First-principles data

Cd3SeTe2 in No. 119
functional: PBEsol
VRH shear modulus G: 14.39 GPa
aggregate Young's modulus Y (VRH): 38.98 GPa
c11: 68.65 GPa
c12: 27.06 GPa
c13: 38.60 GPa

ordered Sn0.5Ge0.25Si0.25 in No. 25, +1.5% biaxial strain in the (001) plane
functional: PBEsol
lattice parameter along the a axis: 4.293 Å
lattice constant b: 4.350 Å
length of lattice vector c: 6.002 Å
density: 5.010 g/cm3
average nearest-neighbor distance: 2.567 Å
d_min(Si–first shell): 2.502 Å